Q: What does r2SCAN+rVV10 give for Ag$_{4}$Br$_{5}$F$_{2}$ (C2/m)?
A: The principal EFG component V$_{zz}$ at the F site is 3.59 ×10²¹ V/m² and the asymmetry parameter η of the F EFG tensor is 0.32.

Task: estimate the hybrid DFT (HSE06) result for RbNaCdCl4 (P21/m).
Answer: computed smallest direct gap 5.19 eV and computed band gap with SOC 5.18 eV

Task: estimate the DFT (r2SCAN) result for Sr$_{2}$Au$_{9}$Bi (R$\bar{3}$m).
Answer: N(E$_{F}$) including spin-orbit coupling 0.24 per eV per atom

Q: What does DFT (r2SCAN) give for Sc3Mg7 (C2/m)?
A: The unscreened plasma frequency is 3.25 eV, the square root of the mean-square Fermi velocity is 3.62 ×10⁵ m/s, the figure of merit ρ$_{0λ}$ is 18.5 ×10⁻¹⁶ Ω m², the minimum plasma frequency is 2.86 eV, the largest intraband plasma frequency is 3.58 eV and the electrical resistivity times electron mean free path (ρ·λ) for transport along the best axis is 15.8 ×10⁻¹⁶ Ω m².

Task: estimate the DFT (r2SCAN) result for La$_{3}$Y$_{2}$Rh$_{2}$ (C2/m).
Answer: imaginary part of the interband dielectric function at 3 eV 13 and imaginary part of the interband dielectric function at 5 eV 6.2

Task: estimate the DFT (r2SCAN) result for Ba$_{2}$NbF$_{8}$ (Cm).
Answer: principal EFG component V$_{zz}$ at the Ba site -11.0 ×10²¹ V/m², asymmetry parameter η of the Ba EFG tensor 0.48, size of the Ba NMR quadrupolar coupling C$_{Q}$ 62.7 MHz, position of the highest-frequency peak in the barium NQR spectrum 32.5 MHz, principal EFG component V$_{zz}$ at the Nb site 16.9 ×10²¹ V/m² and asymmetry parameter η of the Nb EFG tensor 0.82

Q: What does DFT (r2SCAN) give for the 121Sb Mössbauer spectrum of Eu2VSbO7 (Ima2)?
A: The antimony isomer shift referenced to InSb is 7.77 mm/s, the nuclear quadrupole coupling constant of antimony is -4.12 mm/s, the principal EFG component V$_{zz}$ at the Sb site is 9.39 ×10²¹ V/m² and the asymmetry parameter η of the Sb EFG tensor is 0.27.

Task: estimate the DFT (r2SCAN) result for CoRh3Pt2 (C2/m).
Answer: maximum integrated spin magnetization within an atomic sphere 2.30 μB

Task: estimate the DFT (r2SCAN) result for CsF6LiPb (P312).
Answer: average volume per atom 19.1 Å³ per atom

Q: What does DFT (r2SCAN) give for ZrZnAl (P$\bar{6}$m2)?
A: The average QTAIM charge of Zr is 1.23 e, the average QTAIM charge of Zn is -1.55 e and the average QTAIM charge of Al is 0.33 e.

Task: estimate the r2SCAN+rVV10 result for Rb$_{2}$Cd$_{3}$Br$_{8}$ (C2/m).
Answer: computed band gap 3.48 eV

Q: What does DFT (r2SCAN) give for La$_{8}$RhIr$_{5}$ (I$\bar{4}$)?
A: The number of 5d electrons per iridium atom in filled states is 8.1 and the barycentre of the filled part of the Ir 5d band referenced to the Fermi energy is -2.27 eV.

Q: What does DFT (r2SCAN) give for La$_{2}$FeCo$_{2}$ (Immm)?
A: The computed band gap is 0.00 eV.

Task: estimate the DFT (r2SCAN) result for ordered Rb$_{0.5}$K$_{0.5}$InPb (P4mm).
Answer: size of the K NMR quadrupolar coupling C$_{Q}$ 0.581 MHz, position of the highest-frequency peak in the potassium NQR spectrum 0.291 MHz, principal EFG component V$_{zz}$ at the In site -7.86 ×10²¹ V/m², asymmetry parameter η of the In EFG tensor 0.09, size of the In NMR quadrupolar coupling C$_{Q}$ 147 MHz and position of the highest-frequency peak in the indium NQR spectrum 24.4 MHz

Task: estimate the DFT (r2SCAN) result for TaPd$_{5}$Pt$_{2}$ (Pbam).
Answer: N(E$_{F}$) including spin-orbit coupling 0.66 per eV per atom

Q: What does r2SCAN+U+rVV10 give for NiH$_{2}$P$_{2}$O$_{6}$·6H$_{2}$O (P2$_{1}$/c)?
A: The E$_{f}$ is -1.35 eV per atom.

Q: What does DFT (r2SCAN) give for La$_{2}$PtCuAu (P2$_{1}$/m)?
A: The imaginary part of the interband dielectric function at 0.5 eV is 74, the imaginary part of the interband dielectric function at 0.75 eV is 55, the imaginary part of the interband dielectric function at 1 eV is 40, the imaginary part of the interband dielectric function at 1.25 eV is 26, the imaginary part of the interband dielectric function at 1.5 eV is 18 and the imaginary part of the interband dielectric function at 2 eV is 13.

Task: estimate the DFT (r2SCAN) result for Ba3Zn4 (Cmcm).
Answer: spectral reflectance R(λ) at 450 nm 48 %, spectral reflectance R(λ) at 550 nm 58 %, spectral reflectance R(λ) at 633 nm 64 % and spectral reflectance R(λ) at 650 nm 64 %

Q: What does r2SCAN+rVV10 give for La4As2P (Cmcm)?
A: The avg. Bader vol. (La) is 26.2 Å³, the avg. Bader vol. (As) is 34.4 Å³ and the avg. Bader vol. (P) is 35.8 Å³.

Q: What does DFT (r2SCAN) give for LiAcOS (P4/nmm)?
A: The E$_{f}$ is -2.71 eV per atom.

Task: estimate the DFT (r2SCAN) result for Sr$_{2}$Pt$_{3}$In$_{5}$ (Cmc2$_{1}$).
Answer: average volume per atom 23.1 Å³ per atom

Q: What does r2SCAN+U shifted to the HSE06 gap give for Ag2Mn(BO3)2 (R-3)?
A: The computed offset of the absorption onset above the band gap is 0.00 eV, the photon energy at which the direct absorption coefficient reaches 10 μm⁻¹ is 2.78 eV, the direct contribution to the absorption coefficient at 589 nm is 0.00 per μm and the ideal solar cell efficiency for a 0.5 μm thick absorber with direct absorption only is 8.8 %.

Q: What does DFT (r2SCAN) give for Ti4HgGaN2 (P-6m2)?
A: The N(E$_{F}$) including spin-orbit coupling is 0.45 per eV per atom.

Q: What does DFT (r2SCAN) give for Cr5RhIr6 (Immm)?
A: The Cr spin moment magnitude (with SOC) is 2.60 μB and the Rh spin moment magnitude (with SOC) is 0.45 μB.

Q: What does DFT (r2SCAN) give for Zr$_{3}$Rh$_{2}$Cu (Cmmm)?
A: The imaginary part of the interband dielectric function at 3 eV is 9.1 and the imaginary part of the interband dielectric function at 5 eV is 11.

Q: What does DFT (r2SCAN) give for ZrTi$_{2}$Ni$_{3}$PdAs$_{4}$ (Pm)?
A: The density of states at the Fermi level is 0.20 per eV per atom.

Task: estimate the DFT (r2SCAN) result for Co2Rh4Pt3 (C2/m).
Answer: number of 3d electrons per cobalt atom in filled states 7.6, barycentre of the filled part of the Co 3d band referenced to the Fermi energy -2.91 eV, number of 4d electrons per rhodium atom in filled states 8.2, barycentre of the filled part of the Rh 4d band referenced to the Fermi energy -2.81 eV, number of 5d electrons per platinum atom in filled states 8.9 and barycentre of the filled part of the Pt 5d band referenced to the Fermi energy -3.84 eV

Task: estimate the r2SCAN+rVV10 result for RbCd$_{2}$InCl$_{6}$ (C2/c).
Answer: average volume per atom 28.9 Å³ per atom

Q: What does DFT (r2SCAN) give for Y$_{3}$SnS$_{2}$ (P$\bar{3}$m1)?
A: The N(E$_{F}$) including spin-orbit coupling is 0.60 per eV per atom.

Task: estimate the r2SCAN+rVV10 result for BaAg$_{2}$SiTe$_{2}$Se$_{2}$ (C2).
Answer: VBM-referenced center of mass of the occupied Te 5s partial DOS -11.84 eV, number of 5p electrons per tellurium atom in filled states 4.7, VBM-referenced center of mass of the occupied Te 5p partial DOS -3.32 eV, number of 4p electrons per selenium atom in filled states 4.8 and VBM-referenced center of mass of the occupied Se 4p partial DOS -3.81 eV

Q: What does r2SCAN+rVV10 give for Sr6Ge2NF (Fm-3m)?
A: The principal EFG component V$_{zz}$ at the F site is 0.00 ×10²¹ V/m².

Q: What does r2SCAN+rVV10 give for C8H6CdCl2N4 (Cmcm)?
A: The first-order pressure coefficient of the electronic gap is -79.8 meV/GPa, the computed volumetric deformation potential of the energy gap is 1.82 eV, the computed direct band gap deformation potential ∂E$_{g}$,dir/∂ln V is 1.82 eV and the bulk modulus is 22.8 GPa.